First-principles data

formula & symmetry & functional & remark & formation energy [eV atom⁻¹] \\
\hline
InGa2N2Sb & P3m1 & HSE06 & doubtful: it includes the strain energy of another functional's geometry & 0.1 \\